formula, system, method, remark, ¹⁷O quadrupolar coupling constant C_Q [MHz], EFG tensor asymmetry
a-InGaZnO4 obtained at a quenching rate of 270 K ps⁻¹, "O atom (bonded to 1 In and 2 Ga at 1.80 to 2.38 Å), defect-free, quenched sample 1", r2SCAN meta-GGA, such values missed their lab check; a learned potential made the glass, 4.63, 0.59